Formula & Symmetry & Functional & Result \\
\hline
NaCrTe$_{2}$ (sodium chromium telluride) & P-3m1, trigonal & DFT (LDA) & elastic constant C$_{44}$ 23.52 GPa; maximum spin magnetic moment on a single atom 2.759 μ_B; ν (Hill average) 0.263; aggregate compressional wave velocity V$_{P}$ 3.714 km s⁻¹; transverse sound velocity v$_{t}$ of the polycrystalline aggregate 2.106 km s⁻¹; Debye temperature from elastic constants 240.9 K \\
Hf$_{3}$OSi & Cmcm, orthorhombic & MS-B86bl & DOS within ~0.2 eV of E$_{F}$ 0.281 states/eV per atom \\